{"formula": "hydroxylated α-Al2O3(0001) termination with 15.3 μ-OH/nm²", "case": "surface Al atom (bonded to 5 O; 1.4 Å below the adsorbate-free surface's top heavy atom) beside intact adsorbed WOCl4, surface coverage 0.73 nm⁻²", "xc": "HSE06 ΔSCF on r²SCAN+rVV10 geometries", "remark": "its lab check passed, but had no case like this; a bond of the surface opens", "ΔEB(Al 2p3/2) relative to the substrate line [eV]": 0.49}